Calculated properties

When BaYAuTe3 [P21/m] is calculated with PET-OMAD-S (machine-learned potential), the arithmetic mean of the Voigt and Reuss shear moduli is 19.58 GPa, the Young's modulus E in the Hill approximation is 49.90 GPa, the Voigt-Reuss-Hill Poisson ratio ν_VRH is 0.275, the polycrystalline longitudinal elastic wave velocity vl is 3.000 km/s, the transverse elastic wave velocity in the polycrystal is 1.672 km/s and the Debye temperature from elastic wave velocities is 174.8 K.
When MgCuAs [P63mc] is calculated with HSEsol, the arithmetic mean of the Voigt and Reuss shear moduli is 29.53 GPa, the Young's modulus E in the Hill approximation is 76.92 GPa, the elastic stiffness c11 is 162.2 GPa, the elastic stiffness c12 is 43.29 GPa, the elastic stiffness c13 is 27.85 GPa and the elastic stiffness c33 is 89.92 GPa.